Calculated properties

RhCl(PF₃)₂* → Rh(PF₃)₂* + Cl* on Rh(211) already carrying 7.3 × 10¹⁴ CO/cm², surface cell area 1.78 nm² by harmonic transition-state theory on r2SCAN+rVV10//rev-vdW-DF2 (remark: the same calculation in rev-vdW-DF2 missed its lab check on clean surfaces' barriers; it may split as it lands; the slab's lower magnetic state isn't used; may be too fast, as any rise to the separated fragments isn't counted) => log10 of the forward rate constant in s⁻¹ (200 °C) 10.7, log10 of the forward rate constant in s⁻¹ (300 °C) 11.0, log10 of the forward rate constant in s⁻¹ (400 °C) 11.2
F–Si bond cleavage in adsorbed SiF on Ir(100), leaving F* and Si* by harmonic transition-state theory on RPBE//rev-vdW-DF2 => log10 of the forward rate constant in s⁻¹ (200 °C) -12.6, log10 of the forward rate constant in s⁻¹ (300 °C) -8.1, log10 of the forward rate constant in s⁻¹ (400 °C) -5.0, log10 of the backward rate constant in s⁻¹ (300 °C, per site at unit coverages) 8.2
reaction Ru(tmm)(CO)3* + O* → Ru(CO)3* + CH2C(CH2)CH2O* on Ru(10-15) precovered with 8.9 O per nm², 1.69 nm² cell, tmm: trimethylenemethane by harmonic transition-state theory on optB88-vdW//rev-vdW-DF2 (remark: the same calculation in rev-vdW-DF2 missed its lab check on clean surfaces' barriers; the layer rearranges into a higher form than its reference, and a lower one may exist; an adsorbed state may be short-lived; the layer rearranges into a lower form than its reference; the layer has a lower arrangement that the search missed; the barrier may be far too high, as the path may not begin at the reactant's lowest pose; the search may have missed a lower arrangement of the layer; the barrier may be too low, as DFT didn't follow the whole path; DFT didn't follow the whole path; may be too fast, as any rise to the separated fragments isn't counted) => log10 of the forward rate constant in s⁻¹ (200 °C, per site at unit coverages) -9.0, log10 of the forward rate constant in s⁻¹ (300 °C, per site at unit coverages) -5.0, log10 of the forward rate constant in s⁻¹ (400 °C, per site at unit coverages) -2.2
Mo(CH₂CHCHCH₂)₃* + O* → Mo(CH₂CHCHCH₂)₂(CH₂CHCCH₂)* + OH* on Mo(110) by harmonic transition-state theory on RPBE//rev-vdW-DF2 (remark: the barrier may be far too high, as the path may not begin at the reactant's lowest pose) => log10 of the forward rate constant in s⁻¹ (200 °C, per site at unit coverages) -12.9, log10 of the forward rate constant in s⁻¹ (300 °C, per site at unit coverages) -8.4, log10 of the forward rate constant in s⁻¹ (400 °C, per site at unit coverages) -5.2, log10 of the backward rate constant in s⁻¹ (300 °C, per site at unit coverages) -0.1